First-principles data

Hf₂P in P6̄2m, no. 189, (0001) in-plane biaxial strain of -3% / DFT-r2SCAN / energy relative to the unstrained cell 30.86 meV/atom / mean in-plane stress, positive in tension -9.733 GPa
NdPt5 in P6/mmm, -1% uniaxial strain along [0001] / SevenNet-l3i5 (machine-learned potential) / energy relative to the unstrained cell 1.439 meV/atom / uniaxial stress, positive in tension -2.443 GPa
TiO₂-II in Pbcn, no. 60, +1.6% [001] uniaxial strain / DFT (LDA) / energy relative to the unstrained cell 2.211 meV/atom / uniaxial stress, positive in tension 4.507 GPa
Ni₃Al₄ in C2/m, no. 12, [001], [010] shear strain component = +0.75% / EAM (force field) / energy relative to the unstrained cell 0.118 meV/atom / shear stress 0.363 GPa
ordered Ge₀.₂₅Si₀.₇₅C in P3m1, no. 156, +1.5% [0001] uniaxial strain / PET-OMat-S+D3(BJ) (machine-learned potential) / energy relative to the unstrained cell 3.589 meV/atom / uniaxial stress, positive in tension 7.272 GPa
RuCuAl₄ in Cmmm, no. 65, (100) in-plane biaxial strain of -1% / SevenNet-l3i5 (machine-learned potential) / energy relative to the unstrained cell 1.880 meV/atom / mean in-plane stress, positive in tension -2.189 GPa
MgZnO2 in R-3m, +3% uniaxial strain along [11-20] / PBEsol+D3 / energy relative to the unstrained cell 6.644 meV/atom / uniaxial stress, positive in tension 7.426 GPa
InGa2N3 in I-4m2, +2% uniaxial strain along [001] / GFN1-xTB (tight binding) / energy relative to the unstrained cell 1.410 meV/atom / uniaxial stress, positive in tension 1.610 GPa
Zr₂TaMoC₄ in C2/m, no. 12, (100) in-plane biaxial strain of +3% / PET-OMat-S (machine-learned potential) / energy relative to the unstrained cell 32.59 meV/atom / mean in-plane stress, positive in tension 14.29 GPa
LuNi₂B₂C in I4/mmm, no. 139, (110) in-plane biaxial strain of +1.2% / PET-OMAD-S (machine-learned potential) / energy relative to the unstrained cell 3.644 meV/atom / mean in-plane stress, positive in tension 4.710 GPa
FeCoB₂ in Pmn2₁, no. 31, (010) in-plane biaxial strain of -0.75% / MACE-MPA-0 (machine-learned potential) / energy relative to the unstrained cell 1.299 meV/atom / mean in-plane stress, positive in tension -3.634 GPa
quartz (SiO₂) in P3₂21, no. 154, +1% [11̄00] uniaxial strain / DFT-PBE / energy relative to the unstrained cell 0.301 meV/atom / uniaxial stress, positive in tension 0.787 GPa
ordered In₀.₅Ga₀.₅P in P3m1, no. 156, (0001) in-plane biaxial strain of -1.6% / PET-OMat-S (machine-learned potential) / energy relative to the unstrained cell 5.710 meV/atom / mean in-plane stress, positive in tension -2.446 GPa
TaWTiN₃ in Cm, no. 8, +0.5% [010] uniaxial strain / CHGNet 0.3.0 (machine-learned potential) / energy relative to the unstrained cell 0.160 meV/atom / uniaxial stress, positive in tension 0.977 GPa
FeCoPtNi in Pmmm, +1.5% uniaxial strain along [010], other dimensions held / MACE-MPA-0 (machine-learned potential) / energy relative to the unstrained cell 2.293 meV/atom / uniaxial stress, positive in tension 3.777 GPa
Cu₂O in Pn3̄m, no. 224, (111) in-plane biaxial strain of +2% / DFT-PBE / energy relative to the unstrained cell 1.662 meV/atom / mean in-plane stress, positive in tension 1.130 GPa
GaAlNP in P3m1, no. 156, -2.4% [112̄0] uniaxial strain / PET-OMat-S (machine-learned potential) / energy relative to the unstrained cell 4.173 meV/atom / uniaxial stress, positive in tension -3.435 GPa
niccolite (NiAs), (0001) in-plane biaxial strain of -1% / MACE-MPA-0 (machine-learned potential) / energy relative to the unstrained cell 2.862 meV/atom / mean in-plane stress, positive in tension -3.107 GPa
Y3SiN4Br in P-43m, +1.5% shear strain between [110] and [001] / PET-MAD-S 1.6 (machine-learned potential) / energy relative to the unstrained cell 0.621 meV/atom / shear stress 0.793 GPa
In3GaTe2Se2 in P3m1, -0.8% uniaxial strain along [11-20] / SevenNet-l3i5+D3(BJ) (machine-learned potential) / energy relative to the unstrained cell 0.195 meV/atom / uniaxial stress, positive in tension -0.250 GPa
Fe₂Co₃Ni₃ in Pmmm, no. 47, (001) in-plane biaxial strain of +4.5% / SevenNet-0 (machine-learned potential) / energy relative to the unstrained cell 17.80 meV/atom / mean in-plane stress, positive in tension 5.169 GPa
Mg3Sb2 in P-3m1, -2% biaxial strain in the (10-10) plane / DFT-PBEsol / energy relative to the unstrained cell 4.849 meV/atom / mean in-plane stress, positive in tension -1.494 GPa
smithsonite (ZnCO₃), (0001) in-plane biaxial strain of +1.5% / MACE-MPA-0 (machine-learned potential) / energy relative to the unstrained cell 3.447 meV/atom / mean in-plane stress, positive in tension 3.676 GPa
GeNiSi in F4̄3m, no. 216, (001) in-plane biaxial strain of -1% / PET-MAD-S 1.6 (machine-learned potential) / energy relative to the unstrained cell 1.864 meV/atom / mean in-plane stress, positive in tension -2.108 GPa
In2GaAlN4 in P3m1, +1.6% biaxial strain in the (0001) plane / GFN1-xTB (tight binding) / energy relative to the unstrained cell 3.437 meV/atom / mean in-plane stress, positive in tension 2.377 GPa
CaZrCo₄Si₄ in C2/m, no. 12, -0.75% [010] uniaxial strain / DFT-PBEsol / energy relative to the unstrained cell 0.569 meV/atom / uniaxial stress, positive in tension -1.557 GPa
Ca2Mg4AsBi3 in Cm, +1.2% uniaxial strain along [001] / MACE-MPA-0 (machine-learned potential) / energy relative to the unstrained cell 0.669 meV/atom / uniaxial stress, positive in tension 0.620 GPa
ordered Si₀.₅Ge₀.₅ in Imm2, no. 44, +2% equibiaxial strain in (001), other strain components zero / SevenNet-0 (machine-learned potential) / energy relative to the unstrained cell 8.609 meV/atom / mean in-plane stress, positive in tension 3.005 GPa
HfZrBr₄Cl₄ in P2, no. 3, +3% [100] uniaxial strain / PBE+D3(BJ) / energy relative to the unstrained cell 2.255 meV/atom / uniaxial stress, positive in tension 0.854 GPa
Ga₃AlP₂As₂ in Amm2, no. 38, +2.4% strain along [010], no Poisson relaxation / PBEsol+D3(BJ) (remark: doubtful: it includes the strain energy of another functional's geometry) / energy relative to the unstrained cell 16.67 meV/atom
rhombohedral BaTiO₃, (0001) in-plane biaxial strain of +2% / PET-MAD-S 1.6+D3(BJ) (machine-learned potential) / energy relative to the unstrained cell 9.479 meV/atom / mean in-plane stress, positive in tension 5.615 GPa
Sn₃Ge₄C in P3m1, no. 156, -2.25% equibiaxial strain in (101̄0), other strain components zero / DFT-PBE / energy relative to the unstrained cell 12.79 meV/atom / mean in-plane stress, positive in tension -3.666 GPa